DFT results

r2SCAN meta-GGA predicts that the (111) surface of Fe2Al3Si (Fd-3m) has a chlorine adsorption energy calculated with the r²SCAN functional of -2.005 eV.
r2SCAN meta-GGA predicts that the (100) surface of ZrAu3 (Pmmn) (slab: large) has a chlorine adsorption energy calculated with the r²SCAN functional of -1.94 eV.
r2SCAN meta-GGA gives the (1 0 0) facet of cubic BiCu₇O₁₂ (Im3̄, #204) a chlorine adsorption energy calculated with the r²SCAN functional of 0.01 eV.
r2SCAN meta-GGA gives the (1 1 0) facet of Heusler Co₂MnSi a chlorine adsorption energy calculated with the r²SCAN functional of -1.921 eV.
r2SCAN meta-GGA gives the (10-1) surface of Cu3O2(BO3) (P21/c) a chlorine adsorption energy calculated with the r²SCAN functional of -0.75 eV.